Compound; Space group; Case; Functional; Result
PdNi; C2/m; (001) surface, 13.0 Å film; DFT-PBEsol; "density of electronic states g(E) within roughly 0.2 eV on either side of the Fermi level 1.552 states/eV per atom; spin polarization near the Fermi level -76.04 %; largest atomic spin magnetic moment 0.866 μ_B"
VMoN2; P63/mmc; -; DFT (LDA); "a 2.779 angstrom; c 10.75 angstrom; calculated density 8.077 g/cm^3; average distance from each atom to its closest neighbor 2.081 angstrom; smallest interatomic separation 2.069 angstrom"